First-principles data

LAK with a full core hole on r2SCAN geometries run on amorphous In-Ga-Zn oxide (In:Ga:Zn = 3:1:2), O atom (neighbours Ga at 1.86 Å (which has 5 O), Zn at 1.94 Å (4 O), Ga at 2.00 Å (5 O), Zn at 2.08 Å (4 O)), defect-free, quenched sample 2, 1 eV broadening, energy scale calibrated to ZnO's measured peak (remark: not checked against measurements; a learned potential made the glass) finished: cross section at the 1st of 3 maxima in the O K-edge NEXAFS spectrum = 1.21 Mb, absolute height of the 2nd of 3 peaks in the oxygen K-edge absorption spectrum = 0.72 Mb, O K-edge XAS peak height (absolute cross section, 3rd of 3 peaks) = 0.49 Mb
LAK with a full core hole on r2SCAN geometries run on amorphous In2O3, O atom (of a hydroxyl; neighbours In at 2.18 Å (which has 5 O), In at 2.20 Å (6 O), In at 2.25 Å (5 O); H at 0.972 Å; 0.97 Å from the defect) at interstitial H (charge +1; as a hydroxyl; nearest metals In at 2.6 Å, In at 2.6 Å, In at 2.7 Å, In at 3.1 Å and In at 3.3 Å), 1 eV broadening, energy scale calibrated to ZnO's measured peak (remark: not checked against measurements; a learned potential made the glass) finished: cross section at the 1st of 4 maxima in the O K-edge NEXAFS spectrum = 1.49 Mb, absolute height of the 2nd of 4 peaks in the oxygen K-edge absorption spectrum = 0.92 Mb, O K-edge XAS peak height (absolute cross section, 3rd of 4 peaks) = 0.91 Mb, absolute height of the 4th of 4 oxygen K-edge XAS peaks = 0.36 Mb
r2SCAN with a full core hole run on amorphous InGaZnO4, O atom (neighbours Ga at 1.80 Å (which has 4 O), Zn at 1.87 Å (4 O), In at 2.20 Å (6 O); 3.53 Å from the defect) at an O vacancy (charge 0; the missing O was bonded to 1 Ga and 2 Zn; nearest metals Zn at 1.8 Å, Zn at 2.4 Å, Ga at 3.5 Å, Zn at 3.6 Å and Zn at 3.6 Å), 1 eV smearing, energy calibration from the experimental ZnO peak position (remark: not checked against measurements; a learned potential made the glass; it may ionize in a larger cell; includes a lasting rearrangement of the glass) finished: cross section at the 1st of 2 maxima in the O K-edge NEXAFS spectrum = 0.97 Mb, absolute height of the 2nd of 2 peaks in the oxygen K-edge absorption spectrum = 0.89 Mb
LAK with a full core hole on r2SCAN geometries run on amorphous 10:1:1 indium-gallium-zinc oxide, O atom (neighbours In at 2.08 Å (which has 5 O), In at 2.20 Å (5 O), In at 2.27 Å (6 O)), quenched, defect-free, sample ID 1, 1 eV broadening applied, energy calibrant: measured ZnO peak (remark: not checked against measurements; a learned potential made the glass) finished: cross section at the 1st of 4 maxima in the O K-edge NEXAFS spectrum = 1.05 Mb, absolute height of the 2nd of 4 peaks in the oxygen K-edge absorption spectrum = 0.62 Mb, O K-edge XAS peak height (absolute cross section, 3rd of 4 peaks) = 0.44 Mb, absolute height of the 4th of 4 oxygen K-edge XAS peaks = 0.37 Mb
r2SCAN with a full core hole run on amorphous ternary oxide containing indium and zinc in a mole ratio of 1 to 3, O atom (neighbours Zn at 2.00 Å (which has 5 O), In at 2.03 Å (5 O), In at 2.05 Å (4 O); 2.31 Å from the defect) at an O vacancy (charge +2; the missing O was bonded to 2 In and 2 Zn; nearest metals In at 2.1 Å, Zn at 2.6 Å, Zn at 2.6 Å, In at 2.7 Å and Zn at 3.2 Å), 1 eV smearing, energy calibration from the experimental ZnO peak position (remark: not checked against measurements; a learned potential made the glass; includes a lasting rearrangement of the glass) finished: cross section at the 1st of 4 maxima in the O K-edge NEXAFS spectrum = 0.72 Mb, absolute height of the 2nd of 4 peaks in the oxygen K-edge absorption spectrum = 0.70 Mb, O K-edge XAS peak height (absolute cross section, 3rd of 4 peaks) = 0.87 Mb, absolute height of the 4th of 4 oxygen K-edge XAS peaks = 0.40 Mb
r2SCAN with a full core hole run on amorphous ternary oxide containing indium and gallium in a mole ratio of 3 to 1, O atom (neighbours Ga at 1.79 Å (which has 4 O), In at 2.08 Å (5 O), In at 2.12 Å (6 O)), quenched, defect-free, sample ID 2, 1 eV broadening applied, energy calibrant: measured ZnO peak (remark: not checked against measurements; a learned potential made the glass) finished: cross section at the 1st of 4 maxima in the O K-edge NEXAFS spectrum = 1.07 Mb, absolute height of the 2nd of 4 peaks in the oxygen K-edge absorption spectrum = 0.81 Mb, O K-edge XAS peak height (absolute cross section, 3rd of 4 peaks) = 0.56 Mb, absolute height of the 4th of 4 oxygen K-edge XAS peaks = 0.43 Mb
r2SCAN with half a core hole run on amorphous In-Ga-Zn oxide (In:Ga:Zn = 2:2:1), O atom (neighbours Ga at 1.84 Å (which has 4 O), Ga at 1.90 Å (5 O), In at 2.34 Å (6 O)), defect-free, quenched sample 1, 1 eV broadening, energy scale calibrated to ZnO's measured peak (remark: not checked against measurements; a learned potential made the glass) finished: cross section at the 1st of 2 maxima in the O K-edge NEXAFS spectrum = 1.03 Mb, absolute height of the 2nd of 2 peaks in the oxygen K-edge absorption spectrum = 1.20 Mb
r2SCAN with half a core hole run on amorphous 1:3:2 indium-gallium-zinc oxide, O atom (neighbours Ga at 1.82 Å (which has 4 O), Ga at 1.87 Å (5 O), Zn at 2.01 Å (5 O); 3.31 Å from the defect) at an O vacancy (charge +2; the missing O was bonded to 1 In, 1 Ga and 1 Zn; nearest metals In at 2.4 Å, Zn at 2.4 Å, Ga at 3.2 Å, Ga at 3.3 Å and In at 3.4 Å), 1 eV smearing, energy calibration from the experimental ZnO peak position (remark: not checked against measurements; a learned potential made the glass; includes a lasting rearrangement of the glass) finished: cross section at the 1st of 3 maxima in the O K-edge NEXAFS spectrum = 0.92 Mb, absolute height of the 2nd of 3 peaks in the oxygen K-edge absorption spectrum = 0.99 Mb, O K-edge XAS peak height (absolute cross section, 3rd of 3 peaks) = 1.01 Mb
LAK with a full core hole on r2SCAN geometries run on amorphous 5:1:6 indium-gallium-zinc oxide, O atom (neighbours Zn at 1.96 Å (which has 4 O), Ga at 1.99 Å (3 O), Zn at 2.00 Å (4 O), Zn at 2.09 Å (4 O); 3.05 Å from the defect) at an O vacancy (charge 0; the missing O was bonded to 1 In, 1 Ga and 1 Zn; nearest metals Ga at 1.5 Å, Zn at 1.7 Å, In at 2.4 Å, Zn at 3.2 Å and In at 3.7 Å), 1 eV smearing, energy calibration from the experimental ZnO peak position (remark: not checked against measurements; a learned potential made the glass) finished: X-ray absorption cross section at the single peak of the oxygen K edge = 1.19 Mb
r2SCAN with a full core hole run on amorphous ternary oxide containing indium and zinc in a mole ratio of 1 to 1, mean spectrum of 8 random O atoms, quenched, defect-free, sample ID 1, 1 eV broadening applied, energy calibrant: measured ZnO peak (remark: not checked against measurements; a learned potential made the glass) finished: cross section at the 1st of 2 maxima in the O K-edge NEXAFS spectrum = 0.85 Mb, absolute height of the 2nd of 2 peaks in the oxygen K-edge absorption spectrum = 0.74 Mb
r2SCAN with a full core hole run on amorphous In-Ga-Zn oxide (In:Ga:Zn = 4:2:3), O atom (neighbours In at 2.01 Å (which has 4 O), In at 2.17 Å (6 O), In at 2.30 Å (6 O), Zn at 2.32 Å (5 O); 2.28 Å from the defect) at an O vacancy (charge +2; the missing O was bonded to 2 In and 1 Zn; nearest metals Zn at 2.0 Å, In at 2.4 Å, In at 2.6 Å, In at 3.1 Å and Zn at 3.1 Å), 1 eV broadening, energy scale calibrated to ZnO's measured peak (remark: not checked against measurements; a learned potential made the glass) finished: cross section at the 1st of 3 maxima in the O K-edge NEXAFS spectrum = 1.04 Mb, absolute height of the 2nd of 3 peaks in the oxygen K-edge absorption spectrum = 0.56 Mb, O K-edge XAS peak height (absolute cross section, 3rd of 3 peaks) = 0.56 Mb
r2SCAN with half a core hole run on amorphous 3:1:1 indium-gallium-zinc oxide, O atom (neighbours Ga at 1.84 Å (which has 4 O), Zn at 2.04 Å (4 O), Zn at 2.07 Å (5 O), In at 2.15 Å (6 O)), quenched, defect-free, sample ID 2, 1 eV broadening applied, energy calibrant: measured ZnO peak (remark: not checked against measurements; a learned potential made the glass) finished: cross section at the 1st of 2 maxima in the O K-edge NEXAFS spectrum = 0.95 Mb, absolute height of the 2nd of 2 peaks in the oxygen K-edge absorption spectrum = 1.22 Mb
LAK with a full core hole on r2SCAN geometries run on amorphous In-Ga-Zn oxide (In:Ga:Zn = 2:1:1), O atom (neighbours Zn at 1.97 Å (which has 5 O), In at 2.10 Å (5 O), In at 2.21 Å (5 O), In at 2.48 Å (5 O)), defect-free, quenched sample 4, 1 eV broadening, energy scale calibrated to ZnO's measured peak (remark: not checked against measurements; a learned potential made the glass) finished: cross section at the 1st of 4 maxima in the O K-edge NEXAFS spectrum = 0.89 Mb, absolute height of the 2nd of 4 peaks in the oxygen K-edge absorption spectrum = 0.83 Mb, O K-edge XAS peak height (absolute cross section, 3rd of 4 peaks) = 0.48 Mb, absolute height of the 4th of 4 oxygen K-edge XAS peaks = 0.56 Mb
r2SCAN with half a core hole run on amorphous 5:1:3 indium-gallium-zinc oxide, O atom (of a hydroxyl; neighbours Ga at 1.90 Å (which has 4 O), Zn at 1.99 Å (4 O); H at 0.966 Å; 0.97 Å from the defect) at interstitial H (charge +1; as a hydroxyl; nearest metals Ga at 2.4 Å, Zn at 2.5 Å, Zn at 2.6 Å, Zn at 3.1 Å and Ga at 3.2 Å), 1 eV smearing, energy calibration from the experimental ZnO peak position (remark: not checked against measurements; a learned potential made the glass; includes a lasting rearrangement of the glass) finished: cross section at the 1st of 2 maxima in the O K-edge NEXAFS spectrum = 1.37 Mb, absolute height of the 2nd of 2 peaks in the oxygen K-edge absorption spectrum = 0.55 Mb
LAK with a full core hole on r2SCAN geometries run on amorphous Ga2O3, O atom (neighbours Ga at 1.92 Å (which has 5 O), Ga at 1.96 Å (3 O), Ga at 2.03 Å (5 O), Ga at 2.10 Å (5 O); 3.53 Å from the defect) at an O vacancy (charge 0; the missing O was bonded to 3 Ga; nearest metals Ga at 1.2 Å, Ga at 1.9 Å, Ga at 2.5 Å, Ga at 3.3 Å and Ga at 3.4 Å), 1 eV smearing, energy calibration from the experimental ZnO peak position (remark: not checked against measurements; a learned potential made the glass; includes a lasting rearrangement of the glass) finished: cross section at the 1st of 6 maxima in the O K-edge NEXAFS spectrum = 1.10 Mb, absolute height of the 2nd of 6 peaks in the oxygen K-edge absorption spectrum = 0.76 Mb, O K-edge XAS peak height (absolute cross section, 3rd of 6 peaks) = 0.68 Mb, absolute height of the 4th of 6 oxygen K-edge XAS peaks = 0.91 Mb, absolute height of the 5th of 6 oxygen K-edge XAS peaks = 0.41 Mb, absolute height of the 6th of 6 oxygen K-edge XAS peaks = 0.42 Mb
LAK with a full core hole on r2SCAN geometries run on amorphous ternary oxide containing indium and gallium in a mole ratio of 1 to 1, O atom (neighbours Ga at 1.83 Å (which has 4 O), Ga at 1.92 Å (4 O), In at 2.12 Å (5 O); 3.94 Å from the defect) at an O vacancy (charge +2; the missing O was bonded to 1 In and 2 Ga; nearest metals Ga at 1.7 Å, Ga at 1.8 Å, In at 2.1 Å, Ga at 3.0 Å and Ga at 3.2 Å), 1 eV smearing, energy calibration from the experimental ZnO peak position (remark: not checked against measurements; a learned potential made the glass) finished: cross section at the 1st of 2 maxima in the O K-edge NEXAFS spectrum = 1.17 Mb, absolute height of the 2nd of 2 peaks in the oxygen K-edge absorption spectrum = 0.37 Mb